HSE06-D3(BJ)//r²SCAN+rVV10 gives the reaction Hf(MeCp)2Me(OMe) → Hf(MeCp)2(OMe)* + Me* (Hf(MeCp)2Me(OMe) = methoxo(methyl)bis(methylcyclopentadienyl)hafnium) on a-HfO2 with 6.7 F/nm² (1.19 nm² of surface per supercell) (remark: r2SCAN+rVV10 missed its lab check on barriers; a lower path may exist; crowded by its periodic images; one patch of a glass that a learned potential made; the slab has a lower form) a ΔE‡ (from the adsorbed state) of 0.96 eV and an ETS relative to the separated reactants of -1.24 eV.